First-principles data

Within PET-OMat-S (machine-learned potential), K2NaBr3 [Immm, No. 71] is found to have a formation enthalpy of -1.79 eV per atom.
MgTlBiCl6 [P312, No. 149] was studied in LDA (remark: doubtful: it relaxed to a cell whose proportions differ from the given one's by over 8%), where its formation enthalpy equals -1.49 eV per atom.
Hf3VC4 [Pmmm, No. 47] was studied in PBEsol, where its formation enthalpy equals -0.79 eV per atom.
HfPtNiAl [F-43m, No. 216] was studied in TPSS, where its formation enthalpy equals -0.82 eV per atom.
Within r²SCAN, Al4BAs4Sb [R3m, No. 160] is found to have a formation enthalpy of -0.26 eV per atom.
MgScAlO4 [Imma, No. 74] was studied in r2SCAN+D3(BJ), where its formation enthalpy equals -3.40 eV per atom.
FrCdI2Cl [P4/mmm] was studied in LDA+SOC, where its formation enthalpy equals -1.33 eV per atom.
Within BEEF-vdW, Sr2MoWO6 [P-1] is found to have a formation enthalpy of -2.43 eV per atom.
GaAl2B2N5 [R3m, No. 160] was studied in PET-OMat-S (machine-learned potential), where its formation enthalpy equals -0.84 eV per atom.
W2Re2TeSSe6 [Pm, No. 6] was studied in vdW-DF3-opt1, where its formation enthalpy equals -0.33 eV per atom.
BaTiN2 [I-42d, No. 122] was studied in PBEsol, where its formation enthalpy equals -1.37 eV per atom.
Within optB88-vdW, CdIn2SiO6 [R3] is found to have a formation enthalpy of -1.94 eV per atom.